Relaxed structures from a DFT study of Mg on Hf's site near the interface of amorphous HfO2 on amorphous InGaZn4O7

They can include metastable forms and reference structures, such as a clean host or a free molecule. Learned potentials proposed many of the starting structures, and made any amorphous part.

A periodic cell (Ga11Hf39In11MgO157Zn44), relaxed in r2SCAN:
263
Lattice="11 0 0 0 11 0 0 0 26.5684" pbc="T T T"
O 4.37 8.588 0.152
O 10.952 7.092 0.545
O 2.931 6.453 0.673
In 1.458 2.483 0.838
O 6.761 8.943 0.917
O 9.711 9.47 0.86
Zn 0.154 10.753 1.047
Zn 7.337 7.084 1.106
O 6.168 5.526 1.319
Zn 5.901 1.763 1.422
O 1.277 4.444 1.471
Zn 2.847 8.336 1.472
O 1.845 9.929 1.519
O 5.157 10.953 1.529
In 7.987 10.481 1.582
O 10.852 1.542 2.022
Zn 4.423 5.998 1.972
Zn 3.314 0.033 2.154
Zn 10.168 7.906 2.164
O 7.799 1.411 2.317
O 2.621 1.837 2.468
Zn 5.529 9.116 2.51
O 5.408 3.209 2.582
O 8.902 4.103 2.663
Zn 6.927 4.343 2.69
Ga 9.297 2.338 2.769
O 8.426 7.237 2.772
O 4.234 7.775 2.884
Zn 1.47 5.151 3.21
O 3.45 5.391 3.605
O 0.119 6.494 3.637
O 7.042 9.934 3.576
Zn 0.984 1.821 3.709
In 3.735 3.19 3.727
O 10.256 9.161 3.895
O 3.99 10.57 4.009
In 9.053 5.691 4.105
Zn 5.791 0.233 4.363
O 1.72 3.501 4.441
Zn 8.212 8.667 4.433
O 9.961 1.868 4.511
O 7.101 4.867 4.613
Ga 3.612 7.016 4.609
O 2.191 8.34 4.562
Ga 0.405 7.945 4.749
Zn 10.144 10.928 4.7
O 5.031 2.049 5.028
O 1.263 0.28 5.09
Ga 2.736 10.017 5.16
Zn 6.368 3.352 5.458
O 8.29 7.184 5.654
O 5.056 7.361 5.699
O 10.064 4.95 5.847
Zn 1.061 4.673 5.913
Zn 9.57 3.062 6.096
Zn 6.54 6.133 6.081
O 8.905 10.387 6.091
O 2.395 6.085 6.239
O 6.017 10.843 6.368
Ga 1.182 1.344 6.637
O 0.104 7.932 6.56
O 7.774 2.414 6.722
Zn 5.379 8.979 6.7
Zn 4.682 1.298 6.766
Ga 7.699 0.497 6.916
O 0.463 2.991 6.934
O 5.358 4.489 6.862
O 3.302 9.47 6.87
In 9.485 6.564 7.305
Zn 10.217 9.57 7.344
O 2.857 1.116 7.375
Zn 3.723 5.296 7.46
Zn 2.011 7.67 7.527
O 0.095 0.312 7.717
O 7.648 5.508 7.935
O 6.367 8.331 8.293
In 6.593 3.641 8.398
Ga 2.685 10.457 8.449
O 5.233 2.012 8.509
O 7.715 0.274 8.733
Zn 0.65 3.874 8.731
O 10.679 5.55 8.723
O 9.403 8.391 8.716
O 3.502 6.891 8.812
O 1.469 9.095 8.821
O 2.616 4.148 8.863
Zn 3.326 2.366 9.219
Zn 4.654 8.348 9.386
Ga 0.266 0.932 9.457
O 4.238 10.251 9.548
Zn 5.795 0.534 9.602
In 6.766 6.442 9.564
O 2.076 0.776 9.813
In 7.71 9.342 9.76
O 10.736 2.6 9.883
O 5.364 4.892 9.992
In 10.921 8.942 10.266
Zn 8.31 1.387 10.412
O 7.392 3.134 10.39
In 3.311 5.492 10.426
O 10.114 10.888 10.385
Ga 10.289 5.899 10.462
O 6.11 8 10.787
O 8.435 6.111 10.872
O 0.543 7.121 11.018
O 6.958 0.009 11.1
O 4.047 2.145 11.064
Zn 5.591 3.361 11.346
In 3.39 0.018 11.492
O 8.933 8.854 11.462
Zn 8.433 4.264 11.66
O 10.435 4.559 11.732
Zn 10.826 2.634 11.868
O 1.634 9.824 11.868
O 3.728 6.949 11.986
Zn 2.083 7.966 12.035
O 2.313 4.604 12.079
Zn 9.307 10.635 12.203
O 9.099 1.637 12.301
Zn 2.739 2.634 12.527
Zn 8.27 7.384 12.519
Ga 5.191 7.982 12.453
O 4.757 9.754 12.486
Zn 6.339 10.854 12.95
O 1.009 1.81 13.144
O 5.219 4.042 13.131
Zn 0.642 5.448 13.066
O 3.81 0.94 13.444
O 6.486 7.072 13.413
Zn 1.013 10.873 13.483
O 8.205 4.149 13.594
Zn 3.534 5.055 13.604
O 1.374 7.248 13.687
O 6.591 1.641 13.825
O 10.2 10.031 13.81
Ga 8.315 2.313 13.883
O 9.478 6.754 13.907
Zn 6.488 5.107 14.069
Zn 10.713 8.177 14.283
O 7.196 9.627 14.259
O 3.027 3.245 14.439
O 10.977 4.417 14.605
Hf 4.829 2.327 14.709
Zn 4.044 10.392 14.662
O 4.483 8.433 14.752
Mg 1.175 2.956 14.92
O 2.036 10.02 14.958
O 9.371 1.546 15.206
Hf 9.343 5.287 15.322
O 3.245 5.95 15.306
Hf 2.571 7.814 15.268
Hf 8.771 10.402 15.345
Hf 6.536 7.945 15.465
O 7.277 6.002 15.645
O 5.227 3.877 15.975
O 4.77 0.77 16.061
O 0.649 7.951 16.117
O 8.484 8.456 16.125
O 8.218 3.815 16.234
O 10.364 10.097 16.502
O 7.555 0.477 16.561
O 1.78 3.466 16.854
Hf 1.339 10.142 16.943
O 5.262 6.505 17.013
O 5.917 9.102 17.021
Hf 3.482 4.957 17.094
O 2.898 8.756 17.134
Hf 8.726 2.105 17.215
O 1.431 4.875 17.163
O 9.76 6.086 17.169
Hf 6.616 4.729 17.372
Hf 10.07 8.057 17.419
O 1.711 0.966 17.497
Hf 5.846 0.095 17.675
O 10.194 3.528 18.081
Hf 4.492 7.955 18.181
O 10.076 1.039 18.334
O 7.215 2.847 18.316
Hf 0.81 2.405 18.541
O 4.864 4.248 18.477
O 3.103 6.367 18.542
O 0.345 9.373 18.617
O 7.642 5.839 18.786
O 8.771 8.655 18.926
O 4.652 9.922 18.919
O 7.427 0.25 19.049
O 5.063 1.492 19.218
Hf 9.531 5.15 19.218
O 2.264 3.725 19.386
O 0.294 6.867 19.396
Hf 9.299 10.614 19.598
O 5.614 7.473 19.84
Hf 4.163 3.226 20.072
Hf 1.815 5.643 20.128
Hf 7.163 1.983 20.322
Hf 7.641 7.69 20.31
O 8.613 3.624 20.374
Hf 1.01 8.731 20.406
O 0.56 1.935 20.508
O 2.329 10.346 20.456
Hf 4.325 10.951 20.569
O 10.9 4.644 20.739
O 8.922 1.104 20.883
O 2.634 7.577 20.86
O 8.954 6.395 20.963
O 5.87 3.397 21.128
O 10.822 10.308 21.051
O 3.314 1.641 21.19
O 3.593 5.037 21.227
O 8.3 9.502 21.293
O 6.122 0.511 21.451
Hf 9.961 2.725 21.585
Hf 4.663 7.308 21.679
Hf 1.555 0.701 21.833
O 4.666 9.413 21.88
O 10.919 7.952 22.082
O 6.674 7.964 22.178
O 1.364 5.855 22.344
Hf 10.19 5.878 22.512
O 7.854 2.523 22.685
O 5.769 5.851 22.651
Hf 6.542 10.018 22.727
O 1.709 3.188 22.928
Hf 9.853 9.843 22.859
O 10.813 1.114 22.953
Hf 6.52 4.032 22.994
O 1.624 9.702 22.956
O 10.286 3.907 23.219
Hf 2.924 4.619 23.154
O 3.599 7.229 23.397
Hf 1.574 7.681 23.397
O 8.274 5.455 23.478
O 4.605 3.445 23.64
O 8.246 10.851 23.571
O 2.355 0.954 23.778
O 8.827 8.229 23.78
Hf 7.09 7.051 24.104
O 5.701 0.563 24.243
Hf 0.515 2.435 24.485
O 10.976 6.704 24.469
O 6.037 8.864 24.522
Hf 7.741 1.474 24.669
O 10.765 9.664 24.732
Hf 4.043 1.845 24.86
Zn 9.117 4.109 24.919
O 2.466 5.62 24.876
O 7.16 3.538 24.995
Hf 1.821 10.397 24.98
O 9.527 2.057 25.123
O 2.144 8.382 25.237
O 5.591 6.085 25.269
Hf 3.896 7.125 25.493
O 2.371 2.884 25.568
Hf 9.855 8.068 25.632
O 10.964 4.076 25.744
O 3.636 10.992 25.776
O 8.187 6.984 25.916
O 0.81 0.846 26.05
Hf 5.536 10.152 26.078
O 7.26 0.371 26.332
Zn 5.884 4.368 26.28
O 5.074 2.576 26.39
Hf 1.081 5.611 26.4

A periodic cell (Ga11Hf39In11MgO157Zn44, charge +2), relaxed in r2SCAN:
263
Lattice="11 0 0 0 11 0 0 0 26.5684" pbc="T T T"
O 4.396 8.543 0.048
O 2.93 6.369 0.601
O 10.929 7.08 0.583
In 1.487 2.514 0.86
O 9.695 9.482 0.92
O 6.723 8.973 0.954
Zn 0.118 10.779 1.113
Zn 7.308 7.124 1.163
O 6.155 5.552 1.314
O 1.885 9.948 1.252
O 1.179 4.463 1.432
Zn 2.866 8.321 1.375
Zn 5.854 1.789 1.462
O 5.145 10.967 1.53
In 7.952 10.509 1.611
O 10.836 1.564 2.034
Zn 4.391 5.971 1.968
Zn 3.291 0.028 2.124
Zn 10.143 7.885 2.219
O 7.766 1.442 2.323
O 2.606 1.832 2.482
O 5.351 3.264 2.58
Zn 5.496 9.142 2.561
O 8.868 4.12 2.697
Zn 6.897 4.362 2.714
Ga 9.271 2.357 2.789
O 8.389 7.252 2.817
O 4.181 7.785 2.825
Zn 1.414 5.159 3.18
O 3.396 5.416 3.598
O 7.014 9.952 3.604
Zn 0.952 1.837 3.73
O 0.08 6.5 3.664
In 3.701 3.211 3.758
O 10.245 9.169 3.923
O 3.961 10.553 3.982
In 9.009 5.7 4.151
Zn 5.754 0.242 4.39
O 1.679 3.527 4.429
O 9.936 1.872 4.526
Zn 8.182 8.69 4.486
O 7.051 4.88 4.637
Ga 3.584 7.043 4.585
O 2.162 8.35 4.569
Zn 10.119 10.935 4.722
Ga 0.38 7.943 4.787
O 5.001 2.059 5.037
O 1.254 0.295 5.099
Ga 2.72 10.025 5.17
Zn 6.34 3.362 5.498
O 8.244 7.191 5.699
O 5.027 7.396 5.674
Zn 1.025 4.686 5.921
O 10.026 4.955 5.884
Zn 9.543 3.062 6.117
Zn 6.489 6.148 6.102
O 8.866 10.389 6.101
O 2.357 6.088 6.28
O 5.987 10.846 6.393
O 0.066 7.928 6.592
Ga 1.16 1.344 6.654
O 7.747 2.422 6.744
Zn 5.349 8.978 6.74
Zn 4.657 1.304 6.778
Ga 7.67 0.506 6.937
O 0.445 2.993 6.946
O 5.328 4.516 6.9
O 3.287 9.492 6.881
In 9.441 6.558 7.348
O 2.836 1.134 7.403
Zn 10.168 9.566 7.351
Zn 3.68 5.298 7.497
Zn 1.971 7.652 7.556
O 0.08 0.294 7.725
O 7.607 5.526 8.011
In 6.573 3.661 8.435
O 6.327 8.332 8.359
O 5.221 2.031 8.508
Ga 2.662 10.459 8.46
Zn 0.608 3.871 8.744
O 9.37 8.397 8.745
O 7.706 0.276 8.755
O 10.652 5.555 8.766
O 1.469 9.08 8.844
O 2.576 4.153 8.924
O 3.477 6.884 8.878
Zn 3.303 2.365 9.2
Zn 4.614 8.354 9.439
Ga 0.235 0.919 9.462
Zn 5.777 0.552 9.596
In 6.721 6.461 9.645
O 4.218 10.262 9.571
O 2.043 0.778 9.829
In 7.683 9.347 9.801
O 10.672 2.582 9.881
O 5.339 4.893 10.082
In 10.905 8.915 10.257
Zn 8.293 1.383 10.432
O 7.356 3.122 10.436
O 10.12 10.861 10.42
In 3.293 5.483 10.477
Ga 10.278 5.891 10.51
O 8.42 6.109 10.917
O 6.028 8.026 10.881
O 4.047 2.115 11.039
O 6.92 0.014 11.108
O 0.537 7.116 11.057
Zn 5.559 3.349 11.398
In 3.385 0.034 11.478
O 8.906 8.848 11.508
Zn 8.418 4.254 11.665
O 10.437 4.541 11.77
Zn 10.796 2.608 11.854
O 1.673 9.802 11.885
O 3.711 6.895 12.131
Zn 2.052 7.936 12.094
O 2.334 4.539 12.178
Zn 9.335 10.611 12.236
O 9.087 1.602 12.33
Zn 2.716 2.624 12.479
Zn 8.254 7.361 12.558
Ga 5.147 8.014 12.584
O 4.709 9.838 12.619
Zn 6.404 10.843 12.957
O 1.016 1.784 13.107
Zn 0.633 5.378 13.144
O 5.108 3.983 13.225
O 3.759 1.149 13.487
O 6.479 7.03 13.462
Zn 1.027 10.842 13.458
O 8.178 4.129 13.594
Zn 3.531 5.189 13.622
O 1.375 7.197 13.757
O 6.609 1.626 13.888
Ga 8.342 2.303 13.92
O 9.517 6.694 13.9
O 10.228 10.012 13.867
Zn 6.464 5.054 14.121
Zn 10.71 8.141 14.281
O 7.2 9.61 14.27
Zn 4.059 10.405 14.614
O 0.009 4.316 14.674
O 4.504 8.381 14.726
Hf 4.89 2.297 14.771
O 2.912 3.28 14.784
O 2.087 10.017 14.925
Mg 0.963 2.659 14.975
O 9.443 1.528 15.206
Hf 9.37 5.232 15.312
Hf 2.601 7.825 15.314
O 3.212 5.944 15.384
Hf 8.761 10.391 15.353
Hf 6.558 7.892 15.497
O 7.346 5.977 15.666
O 5.323 3.915 16.002
O 4.809 0.718 16.055
O 0.658 8.1 16.135
O 8.494 8.43 16.127
O 2.534 3.442 16.217
O 8.226 3.752 16.198
O 7.572 0.519 16.549
O 1.011 1.278 16.533
O 10.253 10.111 16.649
Hf 1.268 10.173 16.858
O 5.343 6.561 16.992
O 5.942 9.121 17.017
Hf 3.696 4.905 17.114
O 9.862 6.09 17.111
O 2.933 8.835 17.122
Hf 8.782 2.091 17.251
Hf 6.768 4.766 17.411
Hf 10.064 8.077 17.45
Hf 5.898 0.105 17.685
O 1.99 1.032 17.651
O 10.299 3.592 17.831
Hf 4.525 8.009 18.158
O 10.151 1.124 18.45
O 7.369 2.958 18.401
O 3.055 6.386 18.391
O 5.075 4.376 18.54
Hf 0.778 2.52 18.642
O 0.454 9.35 18.615
O 2.495 3.825 18.733
O 7.787 5.935 18.786
O 4.726 9.93 18.945
O 8.812 8.703 18.967
O 7.533 0.394 19.054
O 5.053 1.495 19.12
Hf 9.707 5.182 19.165
O 0.259 6.792 19.354
Hf 9.338 10.672 19.669
O 5.655 7.495 19.815
Hf 4.231 3.2 19.972
Hf 1.893 5.646 19.982
O 0.332 4.234 20.149
Hf 7.7 7.637 20.289
Hf 7.314 2.09 20.442
O 8.86 3.668 20.385
Hf 1.086 8.755 20.407
O 0.743 1.785 20.47
O 2.427 10.294 20.548
Hf 4.397 0.007 20.566
O 2.709 7.515 20.776
O 9.062 1.184 20.984
O 9.095 6.383 20.953
O 5.875 3.454 21.067
O 10.905 10.309 21.065
O 3.369 1.667 21.194
O 3.341 4.717 21.154
O 8.36 9.538 21.32
O 6.209 0.536 21.389
Hf 10.257 2.798 21.552
Hf 4.695 7.441 21.672
Hf 1.64 0.646 21.933
O 4.744 9.49 21.896
O 10.994 8.023 22.109
O 6.745 7.958 22.17
O 1.239 5.836 22.264
O 5.615 5.86 22.493
O 7.633 2.526 22.672
Hf 6.639 10.033 22.666
O 1.384 3.017 22.793
Hf 9.965 6.179 22.771
Hf 9.938 9.89 22.88
O 10.821 1.018 22.975
Hf 6.363 4.084 23.022
O 10.132 4.156 23.021
Hf 2.646 4.454 23.059
O 1.676 9.693 23.073
O 3.636 7.413 23.401
Hf 1.608 7.632 23.428
O 8.084 5.487 23.513
O 4.442 3.456 23.595
O 8.281 10.814 23.62
O 8.97 8.042 23.705
O 2.342 0.953 23.88
O 5.691 0.631 24.228
Hf 7.06 7.124 24.171
O 6.147 8.96 24.489
Hf 7.657 1.48 24.627
Hf 0.463 2.297 24.575
O 10.999 6.728 24.576
O 2.398 5.658 24.708
Zn 9.077 4.065 24.806
O 10.743 9.694 24.796
Hf 4.041 1.86 24.884
O 9.488 2.071 25.046
O 7.109 3.53 24.996
Hf 1.856 10.339 25.12
O 5.597 6.041 25.191
O 2.087 8.309 25.311
O 2.325 2.952 25.523
Hf 3.885 7.056 25.45
O 10.936 4.09 25.61
Hf 9.87 8.114 25.722
O 3.671 0.005 25.806
O 8.143 7.124 25.946
O 0.801 0.864 26.098
Hf 5.554 10.161 26.087
O 7.258 0.386 26.324
Zn 5.903 4.367 26.322
Hf 1.047 5.616 26.33
O 5.024 2.608 26.424

A periodic cell (Ga11Hf39In11MgO157Zn44), relaxed in r2SCAN:
263
Lattice="11 0 0 0 11 0 0 0 26.5684" pbc="T T T"
O 4.401 8.585 0.068
O 2.925 6.446 0.619
O 10.933 7.112 0.583
In 1.48 2.553 0.775
O 6.745 8.99 0.923
O 9.694 9.509 0.924
Zn 0.11 10.826 1.04
Zn 7.303 7.13 1.127
O 6.145 5.56 1.324
Zn 2.833 8.375 1.339
Zn 5.855 1.804 1.41
O 1.246 4.491 1.424
O 1.843 9.984 1.362
O 5.139 10.984 1.514
In 7.956 10.538 1.587
Zn 4.381 6.014 1.944
O 10.83 1.612 1.993
Zn 3.287 0.072 2.109
Zn 10.135 7.933 2.205
O 7.762 1.468 2.312
O 2.592 1.881 2.431
Zn 5.504 9.18 2.498
O 5.364 3.248 2.587
O 8.858 4.145 2.695
Zn 6.885 4.374 2.713
Ga 9.269 2.381 2.761
O 8.383 7.273 2.803
O 4.195 7.833 2.81
Zn 1.421 5.184 3.179
O 3.403 5.458 3.604
O 7.009 9.977 3.588
Zn 0.952 1.86 3.679
In 3.692 3.231 3.728
O 0.076 6.509 3.666
O 10.235 9.177 3.934
O 3.943 10.594 3.98
In 8.99 5.727 4.141
Zn 5.741 0.256 4.378
O 1.675 3.546 4.42
O 9.93 1.889 4.501
Ga 3.626 7.114 4.523
Zn 8.166 8.705 4.463
O 7.03 4.899 4.641
O 2.163 8.362 4.589
Zn 10.106 10.954 4.708
Ga 0.376 7.951 4.787
O 4.976 2.08 5.035
O 1.24 0.321 5.077
Ga 2.708 10.055 5.164
Zn 6.312 3.38 5.499
O 8.214 7.215 5.693
O 5.008 7.417 5.691
Zn 0.986 4.691 5.916
O 9.985 4.968 5.876
Zn 9.512 3.07 6.093
Zn 6.468 6.162 6.115
O 8.85 10.422 6.094
O 2.277 6.077 6.353
O 5.972 10.863 6.385
Ga 1.139 1.36 6.635
O 0.028 7.941 6.585
O 7.723 2.442 6.735
Zn 4.631 1.312 6.767
Zn 5.32 9.002 6.768
Ga 7.648 0.529 6.937
O 0.408 3.001 6.928
O 5.295 4.532 6.905
O 3.287 9.545 6.876
In 9.403 6.578 7.347
Zn 10.138 9.581 7.345
O 2.809 1.166 7.398
Zn 3.646 5.309 7.499
Zn 1.913 7.626 7.589
O 0.067 0.301 7.706
O 7.559 5.56 8.016
O 6.293 8.356 8.385
O 5.197 2.039 8.496
In 6.528 3.687 8.453
Ga 2.638 10.474 8.459
Zn 0.577 3.884 8.726
O 9.344 8.414 8.739
O 7.683 0.294 8.754
O 10.615 5.563 8.751
O 1.443 9.089 8.825
O 2.542 4.16 8.936
O 3.461 6.9 8.899
Zn 3.274 2.371 9.198
Ga 0.207 0.927 9.446
Zn 4.585 8.373 9.492
Zn 5.737 0.571 9.608
O 4.183 10.279 9.583
In 6.685 6.487 9.674
O 2.013 0.789 9.817
O 10.627 2.59 9.839
In 7.662 9.366 9.819
O 5.311 4.904 10.094
In 10.891 8.924 10.26
Zn 8.242 1.393 10.431
O 7.311 3.14 10.441
O 10.105 10.863 10.406
In 3.261 5.488 10.483
Ga 10.262 5.9 10.502
O 8.406 6.128 10.903
O 6.002 8.05 10.92
O 4.025 2.13 11.026
O 0.549 7.113 11.008
O 6.879 0.014 11.102
Zn 5.521 3.36 11.439
In 3.357 0.068 11.502
O 8.902 8.858 11.504
Zn 8.383 4.282 11.668
Zn 10.748 2.609 11.814
O 10.411 4.543 11.751
O 1.667 9.803 11.869
O 3.722 6.899 12.124
Zn 2.049 7.946 12.086
O 2.305 4.558 12.203
Zn 9.361 10.623 12.249
O 9.038 1.603 12.291
Zn 2.691 2.666 12.504
Zn 8.253 7.376 12.572
O 4.691 9.875 12.648
Ga 5.138 8.033 12.668
O 0.983 1.749 13.008
Zn 6.413 10.834 12.978
Zn 0.588 5.386 13.165
O 4.995 3.995 13.251
O 3.677 1.195 13.475
O 6.499 6.998 13.463
Zn 1.062 10.815 13.504
O 8.103 4.117 13.572
Zn 3.523 5.328 13.576
O 1.405 7.181 13.72
O 6.516 1.633 13.844
O 10.258 9.988 13.846
Ga 8.248 2.289 13.881
O 9.557 6.676 13.851
Zn 6.408 5.014 14.169
Zn 10.739 8.123 14.315
O 7.243 9.592 14.259
O 10.97 4.27 14.649
Zn 4.076 10.37 14.64
O 4.532 8.32 14.674
Hf 4.794 2.285 14.809
Mg 0.715 2.49 14.886
O 2.129 9.998 14.949
O 9.379 1.51 15.106
O 2.736 2.898 15.184
Hf 9.384 5.26 15.326
O 3.164 5.879 15.388
Hf 2.58 7.821 15.361
Hf 8.823 10.339 15.385
Hf 6.607 7.867 15.51
O 7.357 5.941 15.671
O 4.852 0.678 16.037
O 5.328 3.912 15.972
O 0.682 7.899 16.103
O 8.539 8.366 16.115
O 8.304 3.756 16.195
O 0.771 1.306 16.393
O 7.667 0.467 16.606
O 2.518 3.311 16.587
O 10.34 10.004 16.608
O 5.353 6.548 16.977
O 5.976 9.108 16.999
Hf 1.377 10.417 16.959
O 9.881 6.036 17.125
O 2.991 8.819 17.107
Hf 8.937 2.09 17.204
Hf 3.695 4.917 17.153
Hf 6.803 4.71 17.413
Hf 10.199 8.044 17.478
Hf 5.96 0.091 17.703
O 10.404 3.507 17.955
Hf 4.551 8.001 18.149
O 2.249 0.59 18.297
Hf 1.102 2.21 18.257
O 7.436 2.87 18.338
O 10.185 0.997 18.408
O 3.086 6.381 18.416
O 5.097 4.323 18.516
O 0.512 9.341 18.601
O 7.792 5.884 18.781
O 2.471 3.853 18.905
O 8.852 8.663 18.958
O 4.806 9.901 18.958
O 7.506 0.286 19.113
Hf 9.746 5.1 19.141
O 5.152 1.51 19.163
O 0.303 6.822 19.281
Hf 9.358 10.644 19.643
O 5.662 7.429 19.819
Hf 4.233 3.202 20.004
Hf 1.882 5.634 20.049
Hf 7.728 7.598 20.251
O 0.787 1.895 20.358
Hf 7.304 2.044 20.398
O 8.803 3.661 20.382
Hf 1.112 8.761 20.394
O 0.206 4.499 20.451
Hf 4.404 10.994 20.546
O 2.477 10.245 20.686
O 2.711 7.504 20.813
O 9.072 1.19 20.927
O 9.077 6.362 20.975
O 10.926 10.319 21.039
O 5.912 3.47 21.063
O 3.409 1.679 21.176
O 3.435 4.794 21.214
O 8.4 9.52 21.335
O 6.2 0.523 21.424
Hf 10.298 2.809 21.427
Hf 4.719 7.407 21.668
Hf 1.628 0.731 21.826
O 4.793 9.444 21.859
O 6.78 7.933 22.138
O 0.005 7.968 22.065
O 1.305 5.835 22.355
O 5.687 5.886 22.618
Hf 6.691 9.994 22.63
O 7.625 2.466 22.692
O 1.502 3.03 22.747
Hf 10.061 6.066 22.704
O 10.841 1.074 22.926
Hf 9.986 9.856 22.862
Hf 6.415 4.05 23.008
O 10.219 4.015 23.094
Hf 2.729 4.463 23.111
O 1.516 9.696 23.08
O 3.651 7.441 23.407
Hf 1.621 7.646 23.423
O 8.177 5.441 23.531
O 4.511 3.439 23.591
O 8.313 10.795 23.616
O 8.989 8.041 23.696
O 2.409 0.922 23.79
Hf 7.084 7.087 24.112
O 5.691 0.619 24.262
Hf 0.431 2.4 24.471
O 6.164 8.934 24.476
Hf 7.693 1.47 24.59
O 0.014 6.732 24.563
Hf 4.042 1.836 24.848
O 2.445 5.684 24.76
O 10.7 9.737 24.84
Zn 9.067 4.085 24.862
O 7.097 3.52 25.007
Hf 1.815 10.389 25.041
O 9.49 2.09 25.071
O 5.61 6.084 25.246
O 2.1 8.367 25.3
O 2.314 2.986 25.408
Hf 3.909 7.108 25.447
O 10.931 4.123 25.671
Hf 9.86 8.11 25.689
O 3.642 0.011 25.805
O 8.153 7.096 25.931
O 0.806 0.925 26.042
Hf 5.556 10.18 26.044
O 7.242 0.416 26.327
Zn 5.87 4.377 26.301
Hf 1.059 5.661 26.333
O 4.954 2.64 26.426
